DFT results

crystal; symmetry; method; electrical resistivity at 300 K [micro-ohm cm]
cubic ZnNiSc2; Fm-3m, #225; DFT-PBEsol; 28.6